Calculated properties

Q: What does LAK on r²SCAN geometries give for 3C-SiC (F-43m) containing 1.8×10²¹ cm⁻³ of substitutional Bi_Si (3.7% of the Si sublattice) (periodically repeated neutral dopants, lattice constants fixed at the undoped r2SCAN values, no SOC) (remark: not checked against measurements)?
A: The Fermi level above the conduction band edge (undoped host with as many electrons in rigid bands) is 0.694 eV and the density of states at the Fermi level (undoped host with as many electrons in rigid bands) is 4.4e+21 per eV per cm³.

Q: What does LAK on r²SCAN geometries give for cubic In$_2$O$_3$ (Ia-3) doped with 1.9×10²¹ cm⁻³ W (6.25% of the In sites) (neutral impurity under periodic boundary conditions, site surrounded by 6 O, site-symmetry group 2, cell held at the undoped r2SCAN lattice, without spin-orbit coupling) (remark: not checked against measurements; another form is close in energy, and other methods may prefer it)?
A: The Fermi level above the conduction band edge (undoped host with as many electrons in jellium) is 1.660 eV.

Task: estimate the LAK on r²SCAN geometries result for InGaZnO4 (R3m) with Nb on 11.1% of the In sites (1.4×10²¹ cm⁻³) (crystal with Ga and Zn in separate layers, periodic array of neutral dopants, at the undoped r2SCAN lattice, site symmetry m, no spin-orbit coupling) (remark: not checked against measurements; another form is close in energy, and other methods may prefer it).
Answer: Fermi level above the conduction band edge (undoped host with as many electrons in rigid bands) 1.309 eV and density of states at the Fermi level (undoped host with as many electrons in rigid bands) 2.1e+21 per eV per cm³

Task: estimate the TASK on r²SCAN geometries result for InAs:Si (F-43m, N_Si = 6.6×10²⁰ cm⁻³, 3.7% of In sites) (periodically arranged neutral impurities, cell dimensions from r2SCAN+rVV10 for the undoped crystal, no spin-orbit interaction) (remark: not checked against measurements; the Fermi level is uncertain; the sampled k-points may miss some valleys).
Answer: Fermi level above the conduction band edge 1.308 eV

Task: estimate the TASK on r²SCAN geometries result for R3m InGaZnO$_4$ with 25% of the Ga atoms replaced by Zr (3.1×10²¹ cm⁻³) (crystal with separate Ga and Zn layers, neutral dopants in a periodic supercell, undoped r2SCAN lattice parameters, without SOC) (remark: not checked against measurements; the Fermi level is uncertain).
Answer: Fermi level above the conduction band edge 1.835 eV

Task: estimate the TASK on r²SCAN geometries result for SiGe:Bi (F-43m, N_Bi = 7.3×10²⁰ cm⁻³, 3.12% of Ge sites) (ordered alloy, periodic dopants in charge state q = 0, undoped lattice parameters from r2SCAN, w/o SOC) (remark: not checked against measurements).
Answer: Fermi level above the conduction band edge (undoped host with as many electrons in rigid bands) 0.237 eV and density of states at the Fermi level (undoped host with as many electrons in rigid bands) 4.6e+21 per eV per cm³

Q: What does HSE06 on r²SCAN geometries give for Si:Bi (Fd-3m, [Bi] = 9.2×10²⁰ cm⁻³, 1.85% of Si sites) (periodically repeated neutral dopants, lattice constants fixed at the undoped r2SCAN values, no SOC) (remark: not checked against measurements)?
A: The Fermi level above the conduction band edge is 0.270 eV.

Task: estimate the TASK on r²SCAN geometries result for SnO$_2$ (P42/mnm) doped on the Sn site at an atomic ratio Ta/(Ta+Sn) of 4.17% (1.1×10²¹ cm⁻³) (periodically repeated neutral dopants, lattice constants fixed at the undoped r2SCAN values, no SOC) (remark: not checked against measurements; the Fermi level is uncertain).
Answer: Fermi level above the conduction band edge 1.164 eV

Task: estimate the r2SCAN result for Te-doped GaAs (F-43m, 6.25% of As sites substituted, 1.4×10²¹ cm⁻³) (periodically repeated neutral dopants, lattice constants fixed at the undoped r2SCAN values, no SOC) (remark: not checked against measurements; the sampled k-points may miss some valleys).
Answer: Fermi level above the conduction band edge (undoped host with as many electrons in jellium) 0.868 eV

Task: estimate the r2SCAN result for β-Ga2O3 (C2/m) with Cl on 2.78% of the O sites (1.6×10²¹ cm⁻³) (periodic array of neutral dopants, site beside 3 Ga (1 of them tetrahedral), at the undoped r2SCAN lattice, site symmetry m, no spin-orbit coupling) (remark: not checked against measurements).
Answer: Fermi level above the conduction band edge (undoped host with as many electrons in jellium) 1.364 eV

Q: What does r2SCAN give for GaAs:Sn (F-43m, N_Sn = 8.1×10²⁰ cm⁻³, 3.7% of Ga sites) (periodically repeated neutral dopants, lattice constants fixed at the undoped r2SCAN values, no SOC) (remark: not checked against measurements)?
A: The Fermi level above the conduction band edge (undoped host with as many electrons in rigid bands) is 0.783 eV and the density of states at the Fermi level (undoped host with as many electrons in rigid bands) is 3.8e+21 per eV per cm³.

Q: What does TASK on r²SCAN geometries give for 3C-SiC (F-43m) containing 1.8×10²¹ cm⁻³ of substitutional P_Si (3.7% of the Si sublattice) (periodically repeated neutral dopants, lattice constants fixed at the undoped r2SCAN values, no SOC) (remark: not checked against measurements)?
A: The Fermi level above the conduction band edge (undoped host with as many electrons in jellium) is 0.766 eV.

Q: What does LAK on r²SCAN geometries give for ZnO (P63mc) with Nb on 2.78% of the Zn sites (1.2×10²¹ cm⁻³) (periodic array of neutral dopants, at the undoped r2SCAN lattice, site symmetry m, no spin-orbit coupling) (remark: not checked against measurements; another form is close in energy, and other methods may prefer it)?
A: The Fermi level above the conduction band edge (undoped host with as many electrons in rigid bands) is 1.181 eV and the density of states at the Fermi level (undoped host with as many electrons in rigid bands) is 2e+21 per eV per cm³.

Task: estimate the TASK on r²SCAN geometries result for R3m InGaZnO$_4$ with 25% of the In atoms replaced by Hf (3.1×10²¹ cm⁻³) (crystal with separate Ga and Zn layers, neutral dopants in a periodic supercell, undoped r2SCAN lattice parameters, without SOC) (remark: not checked against measurements).
Answer: Fermi level above the conduction band edge 1.774 eV

Task: estimate the TASK on r²SCAN geometries result for sulfur-doped P6₃mc GaN with 1.39% substitution on the nitrogen sublattice (6.1×10²⁰ dopant atoms/cm³) (periodically repeated neutral dopants, lattice constants fixed at the undoped r2SCAN values, no SOC) (remark: not checked against measurements).
Answer: Fermi level above the conduction band edge (undoped host with as many electrons in jellium) 0.947 eV

Q: What does LAK on r²SCAN geometries give for GaAs:Te (F-43m, N_Te = 8.1×10²⁰ cm⁻³, 3.7% of As sites) (periodically repeated neutral dopants, lattice constants fixed at the undoped r2SCAN values, no SOC) (remark: not checked against measurements)?
A: The Fermi level above the conduction band edge (undoped host with as many electrons in rigid bands) is 0.620 eV and the density of states at the Fermi level (undoped host with as many electrons in rigid bands) is 5.5e+21 per eV per cm³.

Q: What does HSE06 on r²SCAN geometries give for Te-doped Si$_3$Ge (P-4m2, 1.5×10²¹ cm⁻³, 12.5% of Ge sites substituted) (ordered alloy, periodic dopants in charge state q = 0, undoped lattice parameters from r2SCAN, w/o SOC) (remark: not checked against measurements)?
A: The Fermi level above the conduction band edge (undoped host with as many electrons in rigid bands) is 0.723 eV and the density of states at the Fermi level (undoped host with as many electrons in rigid bands) is 9.5e+21 per eV per cm³.

Task: estimate the TASK on r²SCAN geometries result for ZnO (P63mc) at a doping level of 1.2×10²¹ cm⁻³ (2.78% substitution of Zn by In) (periodically repeated neutral dopants, lattice constants fixed at the undoped r2SCAN values, no SOC) (remark: not checked against measurements).
Answer: Fermi level above the conduction band edge 1.104 eV

Q: What does TASK on r²SCAN geometries give for Si-doped InAs (F-43m, 6.25% of In sites substituted, 1.1×10²¹ cm⁻³) (periodically arranged neutral impurities, cell dimensions from r2SCAN+rVV10 for the undoped crystal, no spin-orbit interaction) (remark: not checked against measurements; the sampled k-points may miss some valleys)?
A: The Fermi level above the conduction band edge (undoped host with as many electrons in jellium) is 1.399 eV.

Task: estimate the r2SCAN result for 3C-SiC (F-43m) containing 1.5×10²¹ cm⁻³ of substitutional P_C (3.12% of the C sublattice) (periodically repeated neutral dopants, lattice constants fixed at the undoped r2SCAN values, no SOC) (remark: not checked against measurements).
Answer: Fermi level above the conduction band edge 0.610 eV

Q: What does HSE06 on r²SCAN geometries give for heavily Ge-doped In$_2$O$_3$ (Ia-3) with 3.12% substitution on the In sublattice (9.5×10²⁰ cm⁻³) (neutral impurity under periodic boundary conditions, site surrounded by 6 O, site-symmetry group -3, cell held at the undoped r2SCAN lattice, without spin-orbit coupling) (remark: not checked against measurements; another form is close in energy, and other methods may prefer it)?
A: The Fermi level above the conduction band edge (undoped host with as many electrons in jellium) is 1.230 eV.

Q: What does HSE06 on r²SCAN geometries give for selenium-doped P6₃mc GaN with 2.08% substitution on the nitrogen sublattice (9.2×10²⁰ dopant atoms/cm³) (periodically repeated neutral dopants, lattice constants fixed at the undoped r2SCAN values, no SOC) (remark: not checked against measurements)?
A: The Fermi level above the conduction band edge (undoped host with as many electrons in jellium) is 1.187 eV.

Task: estimate the LAK on r²SCAN geometries result for Ge:As (Fd-3m, [As] = 8.1×10²⁰ cm⁻³, 1.85% of Ge sites) (neutral dopants in a periodic supercell, undoped r2SCAN lattice parameters, without SOC, CBM taken at L) (remark: not checked against measurements; the sampled k-points may miss some valleys).
Answer: Fermi level above the conduction band edge (undoped host with as many electrons in jellium) 0.397 eV

Q: What does HSE06 on r²SCAN geometries give for P-doped SiGe (F-43m, 6.25% of Si sites substituted, 1.5×10²¹ cm⁻³) (ordered alloy, periodic dopants in charge state q = 0, undoped lattice parameters from r2SCAN, w/o SOC) (remark: not checked against measurements; the sampled k-points may miss some valleys)?
A: The Fermi level above the conduction band edge (undoped host with as many electrons in jellium) is 0.376 eV.

Q: What does TASK on r²SCAN geometries give for InGaZnO4 (R3m) with Ge on 11.1% of the Zn sites (1.4×10²¹ cm⁻³) (crystal with Ga and Zn in separate layers, periodic array of neutral dopants, at the undoped r2SCAN lattice, no spin-orbit coupling) (remark: not checked against measurements)?
A: The Fermi level above the conduction band edge is 1.785 eV.

Q: What does LAK on r²SCAN geometries give for crystalline InGaZnO$_4$ (R3m) containing 7.7×10²⁰ cm⁻³ of substitutional Hf on 6.25% of the Ga positions (crystal with separate Ga and Zn layers, neutral dopants in a periodic supercell, undoped r2SCAN lattice parameters, without SOC) (remark: not checked against measurements)?
A: The Fermi level above the conduction band edge (undoped host with as many electrons in rigid bands) is 0.971 eV and the density of states at the Fermi level (undoped host with as many electrons in rigid bands) is 1.5e+21 per eV per cm³.

Task: estimate the LAK on r²SCAN geometries result for heavily Ti-doped In$_2$O$_3$ (Ia-3) with 3.12% substitution on the In sublattice (9.5×10²⁰ cm⁻³) (neutral impurity under periodic boundary conditions, site surrounded by 6 O, site-symmetry group 2, cell held at the undoped r2SCAN lattice, without spin-orbit coupling) (remark: not checked against measurements; another form is close in energy, and other methods may prefer it).
Answer: Fermi level above the conduction band edge 1.120 eV

Q: What does LAK on r²SCAN geometries give for InAs (F-43m) with Se on 3.12% of the As sites (5.6×10²⁰ cm⁻³) (periodic array of neutral dopants, at the undoped r2SCAN+rVV10 lattice, no spin-orbit coupling) (remark: not checked against measurements; the sampled k-points may miss some valleys)?
A: The Fermi level above the conduction band edge (undoped host with as many electrons in jellium) is 1.182 eV.

Task: estimate the r2SCAN result for SnO2 (P42/mnm) with H on 1.04% of the O sites (5.7×10²⁰ cm⁻³) (periodic array of neutral dopants, at the undoped r2SCAN lattice, no spin-orbit coupling) (remark: not checked against measurements).
Answer: Fermi level above the conduction band edge 0.795 eV

Task: estimate the r2SCAN result for InP:Si (F-43m, N_Si = 3.1×10²⁰ cm⁻³, 1.56% of In sites) (periodically arranged neutral impurities, cell dimensions from r2SCAN+rVV10 for the undoped crystal, no spin-orbit interaction) (remark: not checked against measurements).
Answer: Fermi level above the conduction band edge (undoped host with as many electrons in rigid bands) 0.819 eV and density of states at the Fermi level (undoped host with as many electrons in rigid bands) 2.4e+21 per eV per cm³

Task: estimate the r2SCAN result for InAs (F-43m) with S on 1.56% of the As sites (2.8×10²⁰ cm⁻³) (periodic array of neutral dopants, at the undoped r2SCAN+rVV10 lattice, no spin-orbit coupling) (remark: not checked against measurements; the sampled k-points may miss some valleys).
Answer: Fermi level above the conduction band edge (undoped host with as many electrons in jellium) 1.201 eV

Q: What does r2SCAN give for 3C-SiC (F-43m) containing 3.0×10²¹ cm⁻³ of substitutional Bi_Si (6.25% of the Si sublattice) (periodically repeated neutral dopants, lattice constants fixed at the undoped r2SCAN values, no SOC) (remark: not checked against measurements)?
A: The Fermi level above the conduction band edge (undoped host with as many electrons in rigid bands) is 0.960 eV and the density of states at the Fermi level (undoped host with as many electrons in rigid bands) is 5.6e+21 per eV per cm³.